{"compound": "monoclinic Al7 In1 N8", "space_group": "Cm, #8", "system": "yttrium at the indium position, ordered phase of the alloy", "method": "DFT (r2SCAN)", "closest yttrium–nitrogen distance, charge state +1 [Å]": 2.13, "off-center distance of the Y dopant, charge state +1 [Å]": 0.15, "closest yttrium–nitrogen distance, charge state 0 [Å]": 2.14, "off-center distance of the Y dopant, charge state 0 [Å]": 0.04}
{"compound": "α-Si3N4", "space_group": "P31c", "system": "Y on Si's site, on the 6c site with 4 N neighbours at a mean 1.74 Å", "method": "DD-RSH-CAM", "closest yttrium–nitrogen distance, charge state +3 [Å]": 2.19, "off-center distance of the Y dopant, charge state +3 [Å]": 2.13, "closest yttrium–nitrogen distance, charge state +2 [Å]": 2.17, "off-center distance of the Y dopant, charge state +2 [Å]": 2.02, "closest yttrium–nitrogen distance, charge state +1 [Å]": 2.19, "off-center distance of the Y dopant, charge state +1 [Å]": 1.96}